PBE+D3(BJ) predicts that MoSeTe (space group P63mc) has an effective mass of electrons of 0.49 m_e.
DFT (r2SCAN) predicts that BiSeBr (space group Pnma) has an effective mass of electrons of 0.35 m_e.
DFT-PBEsol gives Ta2S5 (space group Pmmn) (remark: doubtful: the gap is so narrow that the bands may be inverted) an effective mass of electrons of 0.70 m_e.
DFT-PBEsol predicts that Ga3As2PO12 (space group C2) has an effective mass of electrons of 0.49 m_e.
DFT-PBEsol predicts that Ga2Al2PAs2Sb (space group Cm) has an effective mass of electrons of 0.09 m_e.
mBJ predicts that ZnMg3Cd2O6 (space group P1) has an effective mass of electrons of 0.40 m_e.
rSCAN predicts that GaInTe2 (space group P-6m2) has an effective mass of electrons of 0.27 m_e.
DFT-PBEsol gives CdZn2MgO4 (space group Pm) an effective mass of electrons of 0.14 m_e.
LAK gives Y4O4TeSe (space group Cmmm) (remark: doubtful) an effective mass of electrons of 2.15 m_e.
revPBE predicts that TiZrBiNaO6 (space group Cm) (remark: doubtful) has an effective mass of electrons of 2.64 m_e.
DFT-PBEsol predicts that Al2LuLaO6 (space group Imm2) has an effective mass of electrons of 0.84 m_e.
DFT (r2SCAN) gives Al2ScYN4 (space group Pmmm) an effective mass of electrons of 0.29 m_e.